Relaxed structures from a DFT study of a regular Si-O bond near the interface of amorphous Y2O3 on amorphous SiO2

They can include metastable forms and reference structures, such as a clean host or a free molecule. Learned potentials proposed many of the starting structures, and made any amorphous part.

A reaction's end (H2O130Si35Y40), relaxed in r2SCAN:
207
Lattice="11 0 0 0 11 0 0 0 24.2653" pbc="T T T"
Si 1.232 5.887 0.153
Y 9.07 6.694 0.434
Y 7.304 9.635 0.448
O 10.407 2.286 0.542
O 10.778 5.255 0.497
Si 4.276 0.884 0.589
O 6.957 7.529 0.638
O 1.246 7.428 0.697
O 5.691 0.275 1.002
O 8.721 0.264 1.002
O 2.396 5.181 1.042
O 5.509 4.566 1.229
Y 5.124 6.678 1.169
O 9.143 8.585 1.457
O 3.289 1.552 1.724
O 7.942 3.069 1.684
O 3.807 8.37 1.71
O 0.807 0.047 1.874
Y 3.743 3.72 2.104
Y 10.085 3.966 2.278
O 8.643 5.845 2.362
Y 7.124 1.069 2.626
O 6.812 9.641 2.583
Y 2.084 7.043 2.811
Y 10.149 9.985 2.781
O 5.551 2.657 3.098
Y 6.928 4.423 3.204
Y 7.628 7.743 3.152
O 5.878 6.444 3.302
Y 1.866 1.045 3.454
O 0.463 2.807 3.548
O 3.312 5.182 3.67
O 0.5 5.682 3.745
O 0.72 8.582 3.713
Y 4.793 9.422 3.675
O 8.859 0.508 3.922
O 8.801 3.815 4.364
O 6.044 0.333 4.473
O 3.361 7.894 4.481
O 9.033 8.779 4.46
O 3.285 10.733 4.493
O 2.947 2.528 4.85
Y 10.405 7.148 4.918
Y 1.67 4.322 5.033
Y 9.946 2.024 5.089
Y 5.084 2.16 5.179
Y 4.575 6.18 5.212
O 6.305 8.41 5.231
O 0.615 0.32 5.262
O 5.994 4.283 5.372
Y 1.926 9.303 5.438
Y 7.608 10.275 5.421
O 9.093 6.261 6.381
O 8.194 2.049 6.527
O 0.462 2.983 6.523
Y 7.929 4.423 6.51
O 2.959 5.398 6.553
O 0.662 7.764 6.599
Y 2.1 1.394 6.716
O 4.29 1.471 7.165
O 4.163 8.15 7.371
Y 6.384 7.976 7.461
O 2.112 10.335 7.516
O 6.581 10.431 7.465
O 6.646 5.845 7.912
Y 2.318 6.988 7.977
Y 9.946 6.725 8.341
Y 7.605 1.179 8.399
O 8.923 8.875 8.353
Y 0.01 10.006 8.35
Y 4.321 10.257 8.396
Y 10.903 3.213 8.624
O 9.042 4.449 8.57
O 0.802 5.311 8.729
Y 4.245 2.873 8.812
O 9.864 1.122 8.914
O 2.068 2.146 8.894
O 0.542 8.131 9.182
O 6.468 2.903 9.301
O 5.843 8.708 9.522
Y 7.217 4.93 9.802
O 4.586 1.061 9.907
O 8.573 6.866 10.335
O 2.717 6.971 10.287
Y 7.805 9.092 10.295
O 3.22 9.706 10.352
O 0.688 10.66 10.353
O 7.717 0.257 10.483
O 3.482 3.984 10.661
Y 1.574 5.19 10.711
O 5.347 5.864 10.826
Y 2.541 0.804 10.85
O 0.122 3.349 10.945
Y 9.872 0.771 11.103
Y 4.541 8.001 11.138
Y 1.298 8.616 11.112
Y 6.123 1.565 11.505
O 10.954 6.51 11.493
O 9.745 9.476 11.605
Si 4.583 4.69 11.655
Si 9.37 6.407 11.687
O 8.721 4.91 11.872
O 8.256 2.318 12.073
O 5.665 3.615 12.11
O 0.844 1.433 12.449
O 6.425 9.092 12.377
Si 0.459 2.978 12.507
O 4.112 0.933 12.579
O 3.068 8.399 12.83
Si 8.69 3.615 12.903
O 3.667 5.455 12.86
H 6.618 6.872 12.923
O 8.936 7.366 12.948
O 1.612 4.056 12.959
H 6.3 6.21 12.989
Si 9.544 8.876 13.087
O 10.192 3.332 13.447
O 0.04 8.734 13.724
Si 2.377 5.217 13.824
Si 6.89 9.743 13.784
O 6.231 0.277 13.871
O 8.535 9.882 13.851
Si 4.571 0.485 14.039
O 1.323 6.452 13.991
O 7.812 4.088 14.153
Si 3.462 8.61 14.368
O 4.086 10.066 14.596
Si 0.838 7.788 14.8
O 4.479 7.468 14.952
O 6.588 8.902 15.142
O 4.108 1.547 15.168
O 2.705 4.784 15.332
O 6.876 6.3 15.331
O 2.137 8.566 15.307
Si 7.364 4.788 15.523
Si 5.921 7.536 15.704
O 0.101 4.251 15.95
O 6.119 3.93 16.074
O 10.914 7.555 16.093
Si 1.66 4.18 16.415
O 1.984 2.614 16.469
Si 3.347 1.774 16.576
O 8.605 4.769 16.572
O 9.422 2.276 16.848
Si 9.869 3.827 16.923
O 2.842 0.43 17.304
O 6.894 1.69 17.305
O 5.772 7.505 17.332
Si 5.925 3.011 17.373
O 4.373 2.63 17.48
Si 10.545 7.902 17.633
O 9.039 8.479 17.652
O 1.757 4.99 17.82
Si 8.413 1.562 17.901
O 4.139 9.355 17.986
O 8.953 0.068 18.136
O 6.768 9.756 18.111
O 10.409 4.029 18.449
Si 5.555 8.721 18.381
O 0.494 8.96 18.415
O 10.645 6.55 18.474
Si 8.316 9.642 18.507
Si 3.414 10.66 18.588
O 6.36 3.859 18.685
Si 0.459 5.202 18.802
O 4.48 0.646 19.294
O 8.388 2.318 19.339
O 2.346 10.184 19.697
Si 7.179 3.218 19.931
Si 1.065 9.228 19.916
O 5.584 8.47 19.983
O 8.45 9.279 20.09
O 0.915 5.242 20.333
Si 4.991 1.152 20.736
O 6.152 2.272 20.735
O 1.366 7.834 20.704
O 0.006 10.06 20.825
O 7.748 4.388 20.862
O 3.306 6.085 21.026
Si 1.722 6.326 21.227
O 8.389 6.912 21.342
Si 5.438 9.231 21.435
O 5.634 10.847 21.411
O 3.742 1.821 21.505
Si 8.273 8.514 21.483
O 5.889 6.114 21.631
Si 7.434 5.665 21.798
Si 4.393 5.823 22.2
O 4.137 8.845 22.191
O 6.874 8.883 22.242
Si 10.67 10.046 22.416
O 4.423 4.207 22.506
O 9.4 8.98 22.589
Si 3.647 2.804 22.795
O 1.337 6.082 22.772
O 10.197 0.488 23.015
O 8.026 1.896 23.316
O 7.782 5.268 23.318
O 0.984 9.774 23.258
O 2.217 2.774 23.44
O 4.046 6.635 23.528
O 4.738 2.2 23.92
Y 2.843 8.729 23.932
Y 6.795 3.421 24.111
O 3.293 10.914 24.059
Si 9.258 1.356 24.157
Y 1.21 0.962 24.25

A reaction's end (H2O130Si35Y40), relaxed in r2SCAN:
207
Lattice="11 0 0 0 11 0 0 0 24.2653" pbc="T T T"
Si 1.262 5.871 0.197
Si 4.337 0.861 0.545
O 10.816 5.201 0.518
Y 9.076 6.616 0.499
Y 7.33 9.589 0.453
O 10.462 2.252 0.57
O 6.981 7.467 0.689
O 1.249 7.404 0.756
O 8.745 0.234 0.937
O 5.763 0.28 0.96
O 2.45 5.17 1.052
O 5.534 4.517 1.239
Y 5.123 6.628 1.175
O 9.169 8.539 1.413
O 3.365 1.536 1.683
O 8.008 3.074 1.705
O 3.836 8.34 1.706
O 0.911 10.996 1.851
Y 3.788 3.689 2.163
Y 10.174 3.883 2.263
O 8.726 5.79 2.49
Y 7.183 1.047 2.636
O 6.833 9.631 2.579
Y 10.23 9.925 2.713
Y 2.136 7.014 2.829
O 5.592 2.632 3.124
Y 7.619 7.712 3.159
Y 6.967 4.381 3.255
O 5.898 6.386 3.281
Y 1.972 1.013 3.433
O 0.513 2.742 3.554
O 3.333 5.184 3.679
O 0.519 5.58 3.706
O 0.749 8.515 3.702
Y 4.864 9.413 3.733
O 8.969 0.462 3.791
O 9.105 8.729 4.367
O 6.204 0.374 4.54
O 3.396 7.9 4.474
O 3.376 10.719 4.527
O 8.652 3.53 4.66
O 3.022 2.527 4.823
Y 10.397 7.056 4.836
Y 1.72 4.299 5.043
Y 10.075 1.823 5.118
O 0.762 0.278 5.159
Y 5.153 2.155 5.225
Y 4.614 6.197 5.21
O 6.353 8.326 5.194
O 5.967 4.336 5.351
Y 1.931 9.287 5.421
Y 7.814 10.218 5.396
O 8.971 6.379 6.348
O 3.002 5.397 6.538
O 0.68 7.602 6.509
O 0.522 2.947 6.551
Y 7.821 4.502 6.588
O 9.134 0.477 6.675
Y 2.18 1.398 6.719
O 4.306 1.395 7.162
O 4.201 8.179 7.344
Y 6.459 8.021 7.434
O 6.512 10.354 7.41
O 2.043 10.35 7.483
Y 2.359 6.997 7.924
O 6.788 2.907 7.993
O 6.627 5.901 8.009
Y 10.036 6.801 8.245
Y 10.877 10.215 8.241
Y 7.765 0.95 8.29
Y 4.365 10.261 8.312
O 8.866 8.886 8.401
O 9.194 4.549 8.508
Y 0.055 3.3 8.669
Y 4.586 2.847 8.771
O 0.917 5.386 8.799
O 2.24 2.19 8.909
O 0.537 8.278 9.041
O 9.918 1.35 9.102
O 5.903 8.685 9.548
Y 7.419 4.951 9.732
O 4.863 1.042 9.858
O 2.797 7.067 10.213
O 8.706 6.827 10.312
Y 7.858 8.998 10.341
O 3.277 9.805 10.314
O 0.717 10.77 10.277
O 7.789 0.197 10.462
Y 2.6 0.888 10.749
O 6.062 3.413 10.698
O 3.635 4.067 10.665
Y 1.756 5.272 10.771
Y 1.314 8.727 10.947
O 0.249 3.477 10.989
Y 4.56 8.046 11.116
Y 9.947 0.804 11.161
O 5.599 5.918 11.184
Si 5 4.443 11.476
O 0.069 6.593 11.525
Y 6.239 1.307 11.551
O 9.853 9.508 11.632
Si 9.487 6.423 11.689
O 8.85 4.918 11.911
O 8.256 2.312 12.127
O 0.948 1.486 12.424
O 6.317 9.165 12.396
Si 0.534 3.022 12.524
O 4.15 1.032 12.559
O 2.964 8.524 12.782
Si 8.749 3.612 12.92
H 5.027 3.979 12.88
O 8.935 7.417 12.889
O 1.639 4.108 13.067
O 3.364 5.827 13.133
Si 9.532 8.928 13.099
O 10.235 3.28 13.471
H 3.998 6.362 13.652
Si 6.83 9.781 13.794
O 8.46 9.942 13.773
O 6.175 0.317 13.923
O 10.904 8.866 13.941
Si 4.508 0.565 14.043
Si 2.095 5.335 14.018
O 7.785 4.083 14.12
O 0.932 6.447 14.145
Si 3.348 8.713 14.313
O 3.969 10.16 14.596
O 4.446 7.563 14.806
Si 0.691 7.848 14.924
O 4.029 1.629 15.16
O 6.734 6.305 15.151
O 6.564 8.944 15.157
O 2.09 8.523 15.315
Si 7.284 4.821 15.459
O 2.531 4.948 15.511
Si 5.863 7.571 15.636
O 6.059 3.959 16.047
O 10.991 4.3 16.052
O 10.854 7.585 16.254
O 1.9 2.658 16.484
O 8.495 4.875 16.542
Si 3.272 1.83 16.58
Si 1.534 4.213 16.553
O 9.29 2.361 16.858
Si 9.721 3.912 16.98
O 2.794 0.468 17.293
O 6.791 1.711 17.294
O 5.686 7.514 17.256
Si 5.854 3.054 17.363
O 4.293 2.705 17.473
O 8.96 8.49 17.749
Si 10.47 7.936 17.77
Si 8.309 1.585 17.893
O 1.614 4.941 17.995
O 4.076 9.372 17.952
O 8.863 0.093 18.096
O 6.692 9.759 18.092
Si 5.485 8.716 18.347
O 10.197 4.113 18.527
O 0.45 9.005 18.476
Si 8.229 9.684 18.54
O 10.56 6.605 18.64
Si 3.375 10.686 18.572
O 6.314 3.888 18.673
Si 0.304 5.215 18.941
O 4.451 0.678 19.252
O 8.3 2.304 19.343
O 2.333 10.207 19.705
Si 7.119 3.239 19.932
O 5.521 8.45 19.945
Si 1.067 9.238 19.961
O 8.356 9.379 20.132
O 0.789 5.24 20.464
Si 4.942 1.157 20.714
O 6.094 2.291 20.734
O 1.377 7.827 20.709
O 7.721 4.41 20.84
O 10.996 10.046 20.863
O 3.265 6.031 21.027
Si 1.695 6.323 21.269
O 8.351 6.953 21.322
Si 5.364 9.215 21.406
O 5.572 10.832 21.362
O 3.69 1.827 21.476
Si 8.208 8.553 21.499
O 5.867 6.12 21.6
Si 7.415 5.688 21.785
O 4.046 8.827 22.13
Si 4.381 5.811 22.188
O 6.788 8.87 22.244
Si 10.653 10.037 22.449
O 4.435 4.201 22.502
O 9.326 9.035 22.607
Si 3.66 2.797 22.785
O 1.356 6.128 22.826
O 10.252 0.512 23.002
O 8.111 1.961 23.293
O 7.774 5.277 23.3
O 0.956 9.719 23.293
O 2.245 2.772 23.462
O 4.066 6.638 23.514
O 4.788 2.16 23.846
Y 2.844 8.699 23.953
O 3.344 10.881 24.033
Si 9.304 1.356 24.144
Y 6.822 3.405 24.12
Y 1.265 0.935 24.243

A reaction's end (H2O130Si35Y40), relaxed in r2SCAN:
207
Lattice="11 0 0 0 11 0 0 0 24.2653" pbc="T T T"
Si 1.233 5.86 0.164
Y 7.296 9.611 0.445
O 10.425 2.268 0.536
O 10.773 5.236 0.513
Y 9.06 6.676 0.495
Si 4.296 0.882 0.567
O 6.959 7.5 0.643
O 1.249 7.407 0.689
O 8.717 0.251 0.931
O 5.72 0.291 0.968
O 2.384 5.151 1.061
Y 5.129 6.671 1.205
O 5.511 4.559 1.251
O 9.131 8.58 1.469
O 3.314 1.551 1.706
O 7.964 3.088 1.714
O 3.799 8.361 1.72
O 0.846 0.035 1.857
Y 3.751 3.719 2.134
Y 10.099 3.938 2.253
O 8.666 5.839 2.448
Y 7.131 1.07 2.603
O 6.774 9.622 2.556
Y 2.085 7.05 2.819
Y 10.172 9.983 2.753
O 5.555 2.659 3.119
Y 7.614 7.766 3.21
Y 6.94 4.412 3.269
O 5.888 6.425 3.336
Y 1.886 1.049 3.441
O 0.481 2.817 3.525
O 3.305 5.2 3.682
O 0.718 8.576 3.716
Y 4.816 9.44 3.727
O 8.902 0.522 3.797
O 0.493 5.683 3.757
O 6.078 0.345 4.46
O 8.707 3.74 4.539
O 3.352 7.912 4.495
O 9.047 8.821 4.468
O 3.305 10.766 4.539
O 2.938 2.546 4.845
Y 10.379 7.149 4.908
Y 1.66 4.339 5.04
Y 9.969 1.978 5.07
O 0.638 0.325 5.218
Y 5.055 2.127 5.182
Y 4.563 6.194 5.221
O 6.301 8.422 5.226
O 5.941 4.273 5.423
Y 1.907 9.321 5.44
Y 7.697 10.389 5.453
O 9.017 6.298 6.371
O 8.404 1.325 6.468
O 0.452 2.987 6.541
Y 7.818 4.494 6.63
O 2.933 5.442 6.562
O 0.621 7.769 6.602
Y 2.081 1.414 6.72
O 4.24 1.462 7.18
Y 6.365 8.087 7.447
O 4.117 8.228 7.391
O 2.037 10.365 7.521
O 6.444 10.442 7.452
O 6.664 5.983 7.973
Y 2.292 7.036 7.975
Y 9.915 6.767 8.315
Y 7.565 1.115 8.393
O 8.858 8.959 8.377
Y 10.95 10.076 8.361
Y 4.295 10.316 8.367
O 6.576 3.116 8.579
Y 10.915 3.253 8.647
O 9.074 4.51 8.579
O 0.784 5.376 8.741
Y 4.329 2.921 8.785
O 2.099 2.169 8.932
O 9.841 1.208 9.01
O 0.485 8.193 9.192
O 5.826 8.814 9.543
Y 7.206 4.933 9.797
O 4.729 1.175 9.949
O 8.58 6.867 10.314
O 2.696 7.074 10.308
Y 7.784 9.071 10.339
O 3.202 9.83 10.36
O 0.667 10.716 10.363
O 7.681 0.259 10.53
O 3.522 4.257 10.491
Y 1.549 5.285 10.712
Y 2.524 0.874 10.826
O 0.131 3.426 10.95
O 5.475 6.104 10.981
Y 9.855 0.791 11.141
Y 4.514 8.147 11.144
Y 1.256 8.684 11.111
O 5.786 3.656 11.499
Si 4.651 4.826 11.524
O 10.927 6.562 11.558
Y 6.129 1.447 11.653
Si 9.339 6.426 11.687
O 9.756 9.495 11.657
O 8.7 4.924 11.879
O 8.244 2.319 12.11
O 0.84 1.479 12.439
O 6.358 9.139 12.412
Si 0.47 3.027 12.495
O 4.079 0.957 12.64
O 3.019 8.443 12.838
Si 8.693 3.632 12.908
O 1.663 4.066 12.929
O 3.797 5.348 12.891
O 8.826 7.387 12.918
Si 9.504 8.861 13.119
O 10.203 3.384 13.442
H 5.494 3.322 13.645
Si 2.467 5.178 13.821
O 10.971 8.646 13.792
Si 6.851 9.746 13.824
O 6.189 0.291 13.931
O 8.494 9.88 13.875
O 1.427 6.43 14.004
Si 4.516 0.481 14.102
O 7.77 4.052 14.149
H 5.053 3.101 14.196
Si 3.418 8.612 14.377
O 4.069 10.05 14.634
Si 0.845 7.727 14.825
O 4.433 7.455 14.937
O 4.021 1.508 15.245
O 6.818 6.291 15.191
O 6.545 8.9 15.169
O 2.745 4.702 15.329
O 2.102 8.581 15.321
Si 7.354 4.811 15.505
Si 5.883 7.512 15.674
O 0.113 4.251 15.915
O 10.973 7.432 16.142
O 6.137 3.987 16.16
Si 1.658 4.189 16.423
O 8.63 4.84 16.511
O 1.951 2.624 16.585
Si 3.307 1.773 16.672
O 9.382 2.32 16.821
Si 9.866 3.862 16.886
O 6.881 1.71 17.336
O 5.776 7.457 17.306
O 2.805 0.433 17.402
Si 5.921 3.034 17.432
O 4.369 2.644 17.517
O 9.117 8.525 17.61
Si 10.595 7.884 17.654
O 1.734 5.064 17.79
Si 8.413 1.59 17.903
O 4.181 9.354 17.935
O 8.95 0.095 18.132
O 6.808 9.707 18.07
O 10.408 4.052 18.411
Si 5.582 8.691 18.352
O 0.581 8.927 18.413
Si 8.352 9.645 18.485
O 10.613 6.569 18.561
Si 3.457 10.62 18.62
O 6.349 3.861 18.753
Si 0.451 5.217 18.808
O 4.544 0.603 19.299
O 8.419 2.349 19.338
O 2.436 10.096 19.749
Si 1.116 9.185 19.933
Si 7.202 3.208 19.973
O 5.589 8.468 19.958
O 8.48 9.257 20.062
O 0.943 5.199 20.328
O 1.364 7.79 20.733
Si 5.022 1.124 20.75
O 6.209 2.216 20.758
O 0.051 10.048 20.803
O 7.758 4.375 20.909
O 3.321 6.068 21.045
Si 1.733 6.282 21.244
O 8.414 6.897 21.337
Si 5.453 9.196 21.433
O 3.767 1.828 21.474
Si 8.305 8.501 21.464
O 5.623 10.816 21.451
O 5.907 6.13 21.654
Si 7.45 5.669 21.824
Si 4.411 5.821 22.22
O 4.167 8.781 22.201
O 6.903 8.862 22.218
Si 10.697 10.047 22.393
O 4.459 4.201 22.498
O 9.429 8.984 22.561
Si 3.669 2.802 22.773
O 1.339 6.02 22.78
O 10.224 0.498 22.971
O 1.002 9.773 23.25
O 8.069 1.962 23.29
O 7.794 5.276 23.345
O 2.233 2.766 23.406
O 4.046 6.604 23.56
O 4.756 2.193 23.893
Y 2.857 8.714 23.942
O 3.316 10.904 24.042
Si 9.278 1.356 24.117
Y 6.802 3.43 24.131
Y 1.235 0.957 24.234

A reaction's end (H2O130Si35Y40), relaxed in r2SCAN:
207
Lattice="11 0 0 0 11 0 0 0 24.2653" pbc="T T T"
Si 1.262 5.861 0.205
Si 4.338 0.88 0.546
O 10.81 5.205 0.534
Y 9.078 6.631 0.516
Y 7.324 9.61 0.468
O 10.465 2.256 0.596
O 6.978 7.482 0.704
O 1.249 7.397 0.756
O 8.739 0.249 0.958
O 5.769 0.316 0.964
O 2.445 5.159 1.071
Y 5.117 6.631 1.17
O 5.532 4.516 1.257
O 9.161 8.559 1.421
O 3.37 1.556 1.689
O 8.003 3.089 1.72
O 3.829 8.339 1.716
O 0.917 10.995 1.869
Y 3.803 3.693 2.216
Y 10.18 3.892 2.288
O 8.734 5.819 2.521
O 6.813 9.655 2.595
Y 7.161 1.066 2.664
Y 10.225 9.936 2.729
Y 2.121 6.998 2.836
O 5.598 2.656 3.191
Y 7.597 7.729 3.156
Y 6.968 4.408 3.265
O 5.873 6.411 3.272
Y 1.984 1.023 3.44
O 0.517 2.74 3.576
O 3.317 5.192 3.708
O 0.508 5.555 3.717
O 0.712 8.483 3.699
Y 4.837 9.409 3.742
O 8.95 0.466 3.805
O 9.089 8.726 4.374
O 3.364 7.899 4.483
O 3.334 10.687 4.526
O 6.187 0.39 4.575
O 8.655 3.543 4.669
Y 10.357 7.023 4.826
O 3.049 2.526 4.863
O 0.738 0.27 5.139
Y 10.064 1.82 5.124
Y 1.726 4.292 5.069
Y 4.607 6.223 5.223
O 6.334 8.32 5.203
Y 5.221 2.195 5.33
O 5.98 4.418 5.339
Y 1.882 9.272 5.407
Y 7.798 10.21 5.394
O 8.934 6.395 6.376
O 0.656 7.549 6.508
O 0.507 2.937 6.561
Y 7.798 4.493 6.6
O 3.015 5.379 6.57
O 9.147 0.436 6.684
Y 2.157 1.367 6.705
O 4.255 1.309 7.167
Y 6.481 7.996 7.442
O 4.216 8.15 7.352
O 6.515 10.316 7.427
O 2.008 10.315 7.474
O 6.653 2.742 7.668
Y 2.361 6.991 7.924
O 6.611 5.869 8.052
Y 10.047 6.81 8.24
Y 10.858 10.217 8.249
Y 7.749 0.934 8.259
Y 4.356 10.237 8.297
O 8.869 8.874 8.416
O 9.137 4.504 8.539
Y 4.562 2.82 8.723
Y 0.042 3.292 8.673
O 0.892 5.383 8.809
O 2.232 2.184 8.902
O 0.54 8.276 9.045
O 9.911 1.347 9.099
O 5.92 8.644 9.562
Y 7.441 5.063 9.809
O 4.865 1.042 9.851
O 2.805 7.055 10.215
O 3.283 9.796 10.314
O 0.716 10.775 10.284
O 8.745 6.865 10.36
Y 7.861 9.024 10.354
O 7.783 0.22 10.463
O 6.08 3.429 10.577
O 3.635 4.05 10.645
Y 2.606 0.886 10.744
Y 1.758 5.264 10.768
Y 1.323 8.728 10.948
O 0.243 3.467 10.997
Y 4.564 8.039 11.123
Y 9.949 0.825 11.159
O 5.605 5.902 11.214
Si 5.012 4.412 11.426
Y 6.238 1.336 11.538
O 0.108 6.609 11.553
O 9.846 9.53 11.642
Si 9.529 6.451 11.735
O 8.886 4.949 11.954
O 8.241 2.354 12.115
O 0.975 1.489 12.428
O 6.347 9.158 12.405
Si 0.544 3.018 12.531
O 4.162 1.032 12.552
H 5.078 3.878 12.807
O 2.978 8.507 12.79
Si 8.761 3.624 12.937
O 8.981 7.435 12.939
O 1.63 4.127 13.065
O 3.402 5.794 13.148
Si 9.556 8.957 13.119
O 10.241 3.249 13.479
H 4.033 6.337 13.661
Si 6.849 9.789 13.802
O 8.479 9.959 13.8
O 6.19 0.324 13.915
O 10.95 8.902 13.929
Si 4.524 0.566 14.036
Si 2.111 5.339 14.025
O 7.802 4.088 14.142
O 0.965 6.469 14.159
Si 3.37 8.71 14.319
O 3.995 10.156 14.585
O 4.464 7.561 14.816
Si 0.715 7.876 14.925
O 4.038 1.625 15.155
O 6.753 6.314 15.162
O 6.575 8.954 15.166
O 2.116 8.539 15.329
Si 7.295 4.829 15.477
O 2.536 4.936 15.517
Si 5.879 7.579 15.648
O 6.063 3.969 16.056
O 10.994 4.299 16.061
O 10.851 7.635 16.241
O 1.899 2.641 16.469
Si 3.277 1.822 16.573
Si 1.538 4.198 16.555
O 8.5 4.88 16.564
O 9.291 2.363 16.867
Si 9.725 3.912 16.993
O 2.803 0.46 17.291
O 6.791 1.718 17.299
O 5.7 7.519 17.267
Si 5.851 3.059 17.368
O 4.29 2.705 17.466
Si 10.475 7.949 17.767
O 8.96 8.49 17.766
Si 8.307 1.59 17.902
O 1.629 4.913 18.002
O 4.08 9.367 17.964
O 8.863 0.098 18.108
O 6.695 9.765 18.107
Si 5.491 8.718 18.36
O 10.204 4.11 18.538
O 0.444 9.016 18.49
O 10.589 6.601 18.606
Si 8.231 9.689 18.554
Si 3.379 10.685 18.576
O 6.303 3.891 18.683
Si 0.318 5.211 18.939
O 4.454 0.68 19.253
O 8.296 2.316 19.35
O 2.336 10.21 19.711
Si 7.112 3.246 19.942
O 5.525 8.453 19.959
Si 1.063 9.249 19.975
O 8.36 9.386 20.146
O 0.789 5.25 20.464
Si 4.939 1.161 20.717
O 6.092 2.293 20.743
O 1.36 7.838 20.73
O 7.709 4.418 20.853
O -0.001 10.068 20.877
O 3.259 6.054 21.026
Si 1.688 6.331 21.278
O 8.346 6.959 21.333
Si 5.365 9.22 21.419
O 5.568 10.837 21.368
O 3.684 1.83 21.471
Si 8.21 8.559 21.512
O 5.86 6.131 21.617
Si 7.408 5.696 21.799
O 4.051 8.832 22.148
Si 4.368 5.821 22.19
O 6.792 8.881 22.258
O 4.414 4.21 22.491
Si 10.654 10.046 22.463
O 9.332 9.038 22.617
Si 3.647 2.803 22.779
O 1.351 6.109 22.831
O 10.249 0.517 23.025
O 8.12 1.975 23.307
O 7.768 5.289 23.315
O 0.957 9.727 23.305
O 2.23 2.768 23.45
O 4.046 6.639 23.519
O 4.781 2.172 23.837
Y 2.84 8.706 23.967
O 3.346 10.888 24.049
Y 6.821 3.41 24.133
Si 9.305 1.367 24.167
Y 1.264 0.94 24.259
